DFT results

Ar at the Mo(110)/α-Al2O3(0001) coincidence interface with Al-terminated α-Al2O3 (most stable site, one solute atom per 0.77 nm², matched at 11:4 surface cells, rotated by 7.1°, Al2O3 strained by 2.4% and -3.9%) was studied in r2SCAN meta-GGA (remark: an idealized interface, with no sites tried inside the Al2O3; a lower, rearranged form isn't counted), where its nearest Mo neighbour distance from the Ar solute equals 2.41 Å, its nearest O neighbour distance from the Ar solute equals 2.46 Å, its nearest Al neighbour distance from the Ar solute equals 2.55 Å, its Bader partial charge of the Ar impurity atom equals -0.18 e and its Ar solute Voronoi volume equals 16.2 Å3.